Within r2SCAN, an oxygen interstitial in sapphire (aluminum oxide) (charge +1, C1 symmetry, atom: the defect's O, with 1 O and 1 Al as neighbours) is found to have an O–O–Al bond angle of 109 °.